Calculated properties

tetragonal ZrTi2Al5 (I4/mmm), Sn-for-Al substitution (Sn_{Al}) (next to 8 Al and 4 Zr), 1 in every 25 substituted
functional: vdW-DF-C09
remark: doubtful: it includes the strain energy of another functional's geometry
substitution energy: 0.58 eV

chalcopyrite CuAlSe2, In-for-Cu substitution (In_{Cu}), 1 in every 10 substituted
functional: DFT-HSE06
substitution energy: 1.97 eV

L12 Ni3Ge (Pm-3m), Bi substituting for Ge, 1 in 8
functional: r2SCAN+SOC
substitution energy: 2.39 eV

tetragonal Sr2CaInN (P4/mmm), Zr-for-Sr substitution (Zr_{Sr}), 1 in every 16 substituted
functional: MACE-MPA-0 (machine-learned potential)
substitution energy: -1.49 eV

trigonal Pb2SnSe2Te (P3m1), Bi-for-Sn substitution (Bi_{Sn}), 1 in every 4 substituted
functional: DFT-HSE06
substitution energy: 0.77 eV

β-GaS, Fe-for-Ga substitution (Fe_{Ga}), 1 in every 16 substituted
functional: rVV10
remark: doubtful
substitution energy: 1.79 eV

orthorhombic ordered AlAs0.875Sb0.125 (Pmm2), Si-for-Al substitution (Si_{Al}) (site 6 of 6), 1 in every 16 substituted
functional: DFT-HSE06
remark: doubtful: it includes the strain energy of another functional's geometry
substitution energy: 2.16 eV

YRh4Ga6 (P-6m2), Fe substituting for Rh (10-fold site), 1 in 12
functional: DFT-r2SCAN
substitution energy: 2.35 eV

rhombohedral MnIn2GeO6 (R3), Sb-for-Mn substitution (Sb_{Mn}), 1 in every 4 substituted
functional: DFT-PBEsol
substitution energy: 2.29 eV

Cs2WSBr5 (I4mm), P substituting for S, 1 in 4
functional: r2SCAN+SOC
remark: doubtful: it includes the strain energy of another functional's geometry
substitution energy: 1.43 eV

trigonal Mo2PtC (P-3m1), B-for-C substitution (B_{C}), 1 in every 9 substituted
functional: r2SCAN+SOC
remark: doubtful: it includes the strain energy of another functional's geometry
substitution energy: -0.13 eV

AuCuInSn3 (P3m1), As substituting for Sn (site 4 of 6), 1 in 18
functional: r2SCAN+SOC
remark: doubtful: it includes the strain energy of another functional's geometry
substitution energy: 0.05 eV

orthorhombic Ca2CdBi2 (Cmc2_1), Zn-for-Cd substitution (Zn_{Cd}), 1 in every 6 substituted
functional: DFT-HSE06
remark: doubtful: it includes the strain energy of another functional's geometry
substitution energy: 0.06 eV

ThSi2-type YSi2, As-for-Si substitution (As_{Si}), 1 in every 20 substituted
functional: DFT-r2SCAN
substitution energy: 0.02 eV

1T-TiTe2, Se-for-Te substitution (Se_{Te}), 1 in every 18 substituted
functional: HSE06+D3(BJ)
remark: doubtful: it includes the strain energy of another functional's geometry
substitution energy: -0.64 eV

Hf4Ir3Cu (I4/mmm), Ag substituting for Ir (8-fold site), 1 in 12
functional: PET-OMat-S (machine-learned potential)
substitution energy: 2.32 eV

cubic Fe2Al3Si (Fd-3m), Tl-for-Al substitution (Tl_{Al}), 1 in every 12 substituted
functional: MS-B86bl
remark: doubtful: it includes the strain energy of another functional's geometry
substitution energy: 2.07 eV

CuPt-ordered InP0.5As0.5, Ga-for-In substitution (Ga_{In}) (next to 3 As and 1 P), 1 in every 14 substituted
functional: DFT-r2SCAN
substitution energy: -0.17 eV

tetragonal SnGe2 (I4_1/amd), In-for-Sn substitution (In_{Sn}), 1 in every 10 substituted
functional: DFT-HSE06
substitution energy: 0.46 eV

Mg3Nb6O11 (P-3m1), B substituting for O (next to 1 Mg and 3 Nb), 1 in 22
functional: optB86b-vdW
remark: doubtful: it includes the strain energy of another functional's geometry
substitution energy: 6.95 eV

tetragonal Hf5Te4 (I4/m), In-for-Hf substitution (In_{Hf}) (13-fold site), 1 in every 15 substituted
functional: DFT-PBEsol
substitution energy: 1.85 eV

Cs2Cu2ZrTe4 (C222), Hf substituting for Zr, 1 in 4
functional: r2SCAN+SOC
remark: doubtful: it includes the strain energy of another functional's geometry
substitution energy: 0.23 eV

hexagonal Bi2Ge3O9 (P6_3/m), Ag-for-Bi substitution (Ag_{Bi}), 1 in every 4 substituted
functional: r2SCAN+rVV10
substitution energy: 5.70 eV

La3YPt8 (Cm), Hf substituting for La (next to 4 La and 12 Pt), 1 in 9
functional: rev-vdW-DF2
remark: doubtful: it includes the strain energy of another functional's geometry
substitution energy: 1.27 eV

corundum-type In2S3, Nb-for-In substitution (Nb_{In}), 1 in every 12 substituted
functional: PET-OMat-S (machine-learned potential)
substitution energy: -0.58 eV

cubic V6RhSi (Pm-3), Sn-for-Si substitution (Sn_{Si}), 1 in every 4 substituted
functional: DFT-r2SCAN
substitution energy: 1.72 eV

hexagonal Zr5Ir3 (P6_3/mcm), Rh-for-Ir substitution (Rh_{Ir}), 1 in every 12 substituted
functional: PET-OMat-S (machine-learned potential)
substitution energy: 0.36 eV

Zr3O (R-3c), Co substituting for Zr, 1 in 24
functional: DFT-r2SCAN
substitution energy: 2.07 eV

hexagonal Ti6Ga2C (P-62m), Ta-for-Ti substitution (Ta_{Ti}) (14-fold site), 1 in every 18 substituted
functional: r2SCAN+D3(BJ)+SOC
remark: doubtful: it includes the strain energy of another functional's geometry
substitution energy: 0.31 eV

monoclinic InGa4Al3N8 (Pm), O-for-N substitution (O_{N}) (site 3 of 8), 1 in every 16 substituted
functional: PBEsol+D3(BJ)
remark: doubtful: it includes the strain energy of another functional's geometry
substitution energy: -0.77 eV

monoclinic Ba2Ti6O13 (C2/m), Y-for-Ti substitution (Y_{Ti}) (site 3 of 3), 1 in every 12 substituted
functional: DFT-HSE06
substitution energy: -0.80 eV

tetragonal MoNi2Si2 (P4/mbm), Sb-for-Si substitution (Sb_{Si}), 1 in every 12 substituted
functional: DFT-HSE06
substitution energy: 2.50 eV